First-principles data

* Mg3 Se3 Te1 Zn1 in P1: LDA energy relative to the composition-weighted average of Zn4Se3Te and Mg4Se3Te in their Cm forms 0.456 meV/atom